Calculations on Co8Ni in I4/mmm with r2SCAN+rVV10 yield a D_calc of 9.14 g/cc, an energy relative to the most stable decomposition products of 19 meV/atom, a cohesive energy of the solid of 4.97 eV per atom and an electronic density of states at the Fermi level N(E_F) of 0.76 per eV per atom. Calculations on CaTh₃As₄ in Pm3̄m with DFT-r2SCAN yield a D_calc of 7.93 g/cc, an energy relative to the most stable decomposition products of -10 meV/atom, a cohesive energy of the solid of 5.54 eV per atom and an electronic density of states at the Fermi level N(E_F) of 0.32 per eV per atom. Calculations on Al₄SiO₈ in P2₁ with DFT-r2SCAN yield a D_calc of 3.13 g/cc, an energy relative to the most stable decomposition products of 24 meV/atom and a cohesive energy of the solid of 6.43 eV per atom. As measured, Al4SiO8 (2:1 mullite, Pbam) has a density of 3.125 g/cm³ (298 K, X-ray diffraction). Calculations on FeCoPd₆ in P4/mmm with DFT-r2SCAN yield a D_calc of 10.91 g/cc, an energy relative to the most stable decomposition products of 36 meV/atom, a cohesive energy of the solid of 4.32 eV per atom and an electronic density of states at the Fermi level N(E_F) of 0.67 per eV per atom. Calculations on CoAl₆ in Cmcm with DFT-r2SCAN yield a D_calc of 3.57 g/cc, an energy relative to the most stable decomposition products of 59 meV/atom, a cohesive energy of the solid of 3.92 eV per atom and an electronic density of states at the Fermi level N(E_F) of 0.42 per eV per atom. Calculations on SrMo6Se8 in R-3 with DFT-r2SCAN yield a D_calc of 6.58 g/cc, an energy relative to the most stable decomposition products of -11 meV/atom, a cohesive energy of the solid of 4.57 eV per atom and an electronic density of states at the Fermi level N(E_F) of 0.57 per eV per atom. Calculations on γ-lithium beryllium silicate with DFT-r2SCAN yield a D_calc of 2.65 g/cc, an energy relative to the most stable decomposition products of 7 meV/atom and a cohesive energy of the solid of 5.70 eV per atom. Measurements on Li2BeSiO4 (liberite, Pc) find a density of 2.69 g/cm³ (measured specific gravity). With DFT-r2SCAN, we obtain for Bi2MgTiO6 in R3 a D_calc of 7.72 g/cc, an energy relative to the most stable decomposition products of 14 meV/atom and a cohesive energy of the solid of 5.05 eV per atom.